Computed values

r²SCAN run on molybdenum (Im-3m, No. 229), under (123)[-1-11] shear, all other stress components relaxed finished: minimum Mo–Mo distance at maximum stress among atoms that are neighbors in the unstrained crystal = 2.62 Å, maximum Mo-Mo distance at maximum stress among pairs that are neighbors at zero strain = 3.41 Å